When HF/TFA (120 °C, 3000 Pa) is calculated with PBE-D3 (remark: the pressure is the additive's, beside 1,000 Pa of HF), the nitride-surface TS energy for the helper-assisted pathway is -0.64 eV, the relative contribution of the additive-assisted pathway to the total nitride etch rate is 0.99, the additive-assisted transition-state energy on oxide is 0.03 eV, the base-10 logarithm of the etch rate of the nitride in nm/min is 2.13 and the log₁₀ of the selectivity S for nitride is 8.08.